Computed values

crystal; method; remark; thermochemical threshold energy at 0 K [eV]
gas-phase dissociative ionization e⁻ + Ru(allyl)(CO) → Ru(allyl) + CO⁺ + 2 e⁻; PBE0-D3(BJ)//ωB97X-D3(BJ); not checked against measurements; 16.31